Calculations on a substitutional magnesium impurity at the titanium site in anatase (TiO2) (total magnetic moment 1 μB for q = -1 and 0 μB for q = -2) with HISS (remark: one charge is never the lowest (negative U); this method missed its lab check) yield a (-1/-2) double acceptor level above the valence band of 1.57 eV and a (-1/-2) double acceptor level below the conduction band of 2.89 eV.
With DD-RSH-CAM, we obtain for platinum in an interstitial position in Al3 In1 P4 (space group P-43m) (alloy with an ordered atomic arrangement) (remark: a lower state may be missing; spin-orbit coupling matters here, and is left out; less sure for a partly filled d or f shell; this method missed its lab check) a (+1/0) donor level above the valence band of 0.70 eV and a (+1/0) donor level below the conduction band of 1.84 eV.
Calculations on a substitutional calcium impurity at the yttrium site next to a substitutional silicon impurity at the yttrium site in cubic Y2O3 (lowest-energy structure taken separately for each charge) with HSE (remark: the pair may not be bound; its two charges lie on unlike sites or axes; not checked against measurements) yield a (0/-2) transition level above the valence band of 5.01 eV, a ∂(ε(0/-2) − E_VBM)/∂P of 43 meV/GPa and a pressure coefficient of the energy separation from the (0/-2) level up to the CBM of -14 meV/GPa.
With r²SCAN, we obtain for a substitutional niobium impurity at the aluminum site in sapphire (Al2O3) (total magnetic moment 2 μB for q = 0 and 3 μB for q = -1) (remark: this method missed its lab check) a (0/-1) acceptor level above the valence band of 5.38 eV and a (0/-1) acceptor level below the conduction band of 1.77 eV.
With rev-vdW-DF2, we obtain for Sb on S's site in free-standing monolayer GaS (remark: such values missed their lab check) a (+1/0) donor level above the valence band of -0.15 eV, a (+1/0) donor level below the conduction band of 2.58 eV, a charge-state transition energy E(+1/0) on the absolute vacuum scale of -6.59 eV, a (0/-1) acceptor level above the valence band of 0.83 eV, a (0/-1) acceptor level below the conduction band of 1.60 eV and a charge-state transition energy E(0/-1) on the absolute vacuum scale of -5.62 eV.
Calculations on Ir on Bi's site in Aurivillius-phase SrBi2Ta2O9 (space group Cmc21) with HSE (remark: spin-orbit coupling matters here, and is left out; less sure for a partly filled d or f shell; an unsure finite-size correction; the carriers may be the host's own; a charge may not be stable; the host's gap is unsure) yield a (+6/+4) transition level above the valence band of 0.54 eV and a (+6/+4) transition level below the conduction band of 3.21 eV.
With HSE, we obtain for Pt on Al's site in wurtzite AlN (space group P63mc) (net spin 3 μB at charge 0 and 2 μB at charge -1) a (0/-1) acceptor level above the valence band of 2.83 eV and a (0/-1) acceptor level below the conduction band of 2.76 eV.
Calculations on a substitutional iron impurity at the zirconium site in monoclinic ZrO2 (space group P2_1/c) (total magnetic moment 6 μB for q = +2 and 5 μB for q = +1) with HSE (remark: the host itself traps this carrier about as well) yield a (+2/+1) double donor level above the valence band of 0.41 eV and a (+2/+1) double donor level below the conduction band of 4.88 eV.
With HSE, we obtain for a substitutional phosphorus impurity at the cadmium site in Cd1 Mg3 Te4 (space group P-43m) (alloy with an ordered atomic arrangement) (remark: spin-orbit coupling matters here, and is left out; a charge may not be stable; the host's gap may be too narrow) a (-2/-3) triple acceptor level above the valence band of 2.55 eV and a (-2/-3) triple acceptor level below the conduction band of 0.20 eV.
With dielectric-dependent range-separated hybrid r2SCAN, we obtain for C on an inner site of N in free-standing monolayer MoSi2N4 (remark: a shallow level, mostly set by the cell's size; depends on the cell's size; such values missed their lab check) a (0/-1) acceptor level above the valence band of 0.81 eV, a (0/-1) acceptor level below the conduction band of 2.04 eV and a charge-state transition energy E(0/-1) on the absolute vacuum scale of -5.22 eV.
Calculations on a substitutional niobium impurity at the indium site in zincblende InP (space group F-43m) (lowest-energy structure taken separately for each charge) with r²SCAN yield a (+2/+1) double donor level above the valence band of 0.16 eV, a ∂(ε(+2/+1) − E_VBM)/∂P of -21 meV/GPa and a pressure coefficient of the energy separation from the (+2/+1) level up to the CBM of 106 meV/GPa.
With dielectric-dependent range-separated hybrid r2SCAN, we obtain for NH2_Te defect in free-standing single-layer 2H-MoTe2 (remark: the same atoms are lower as another defect; such values missed their lab check) a (0/-1) acceptor level above the valence band of 1.59 eV, a (0/-1) acceptor level below the conduction band of 0.31 eV and a charge-state transition energy E(0/-1) on the absolute vacuum scale of -3.81 eV.
With HSE, we obtain for K adsorbed on free-standing single-layer GaSe (remark: a shallow level, mostly set by the cell's size; depends on the cell's size; such values missed their lab check) a (+1/0) donor level above the valence band of 2.46 eV, a (+1/0) donor level below the conduction band of 0.39 eV and a charge-state transition energy E(+1/0) on the absolute vacuum scale of -3.85 eV.
Calculations on a substitutional zinc impurity at the hafnium site in Hf1 O4 Si1 (space group I4_1/amd) (net magnetization 0 μB (q = 0), 1 μB (q = -1), metastable geometry for q = -1) with HISS (remark: one charge is never the lowest (negative U); this method missed its lab check) yield a (0/-1) acceptor level above the valence band of 2.01 eV and a (0/-1) acceptor level below the conduction band of 6.20 eV.
With HSE, we obtain for a substitutional fluorine impurity at the nitrogen site next to a vacancy on the gallium sublattice in hexagonal GaN (lowest-energy structure taken separately for each charge) (remark: the spin is unsure; not checked against measurements) a (+1/0) donor level above the valence band of 1.12 eV, a ∂(ε(+1/0) − E_VBM)/∂P of -6 meV/GPa and a pressure coefficient of the energy separation from the (+1/0) level up to the CBM of 44 meV/GPa.
With DD-r2SCAN, we obtain for a substitutional silicon impurity at the hafnium site next to a vacancy on the oxygen sublattice in Hf1 O4 Zr1 (space group Pc) (at an O site coordinated by 2 Hf and 1 Zr (mean distance 2.11 Å), magnetic moment 1 μB in charge state -1 and 0 μB in charge state -2) (remark: it has rearranged away from the named sites) a (-1/-2) double acceptor level above the valence band of 5.29 eV and a (-1/-2) double acceptor level below the conduction band of 1.04 eV.
With DD-r2SCAN, we obtain for a substitutional nitrogen impurity at the oxygen site next to a substitutional nitrogen impurity at the oxygen site in monoclinic HfO2 (3-fold Hf-coordinated O site (mean distance 2.08 Å) and 3-fold Hf-coordinated O site (mean distance 2.08 Å), total magnetic moment 2 μB for q = +2 and 1 μB for q = +1) (remark: the spin is unsure) a (+2/+1) double donor level above the valence band of 3.01 eV and a (+2/+1) double donor level below the conduction band of 3.57 eV.
Calculations on nitrogen in an interstitial position in Al8 As7 Sb1 (space group F-43m) (alloy with an ordered atomic arrangement) with G0W0 from r2SCAN + r2SCAN relaxation energies (remark: a lower state may be missing; not converged with the cell's size; not checked against measurements) yield a (+1/0) donor level above the valence band of 0.41 eV.
With r2SCAN+rVV10 with HSE06 band edges, we obtain for a substitutional gold impurity at the germanium site in orthorhombic GeSe (remark: spin-orbit coupling matters here, and is left out; less sure for a partly filled d or f shell; a charge may not be stable; this method missed its lab check) a (-1/-3) transition level above the valence band of 1.10 eV and a (-1/-3) transition level below the conduction band of 0.26 eV.
With PBEsol on r2SCAN geometries, we obtain for Mo interstitial in a-TiSi2O6 (averaged over the lowest-energy site in each cell) (remark: not checked against measurements; a learned potential made the glass; an electronic state is unsure) a (+3/+2) triple donor level above the valence band of 1.22 eV and a (+2/+1) double donor level above the valence band of 1.89 eV.
With DD-r2SCAN, we obtain for a substitutional phosphorus impurity at the silicon site next to a substitutional sulfur impurity at the carbon site in 4H-SiC (space group P6_3mc) (lowest-energy structure taken separately for each charge) (remark: the pair may not be bound; not checked against measurements) a (+2/+1) double donor level above the valence band of 1.53 eV, a ∂(ε(+2/+1) − E_VBM)/∂P of 5 meV/GPa and a pressure coefficient of the energy separation from the (+2/+1) level up to the CBM of -2 meV/GPa.
Calculations on a substitutional barium impurity at the zinc site in Mg1 Se8 Zn7 (space group F-43m) (ordered alloy, Wyckoff position 4b, coordinated by 4 Se at an average distance of 2.47 Å) with r2SCAN with HSE06 band edges + a polaron self-interaction correction (remark: may be too deep; the host's gap may be too narrow) yield a (+1/0) donor level above the valence band of 0.28 eV and a (+1/0) donor level below the conduction band of 2.21 eV.
Calculations on a substitutional erbium impurity at the zinc site in Mg1 O2 Zn1 (space group Pmc2_1) (alloy with an ordered atomic arrangement) with HSE06 + a hydrogenic model with r2SCAN's band mass (remark: the host's gap may be too narrow; this method missed its lab check; 4f levels left out) yield a (+1/0) donor level above the valence band of 3.78 eV and a (+1/0) donor level below the conduction band of 0.08 eV.
With DD-PBE0 on r2SCAN geometries, we obtain for an extra Ir atom in amorphous GeSe2 (mean over cells' lowest sites) (remark: not checked against measurements; a learned potential made the glass; the guest binds to a flaw of the glass in some cells) a (+1/0) donor level above the valence band of 1.03 eV and a (0/-1) acceptor level above the valence band of 1.06 eV.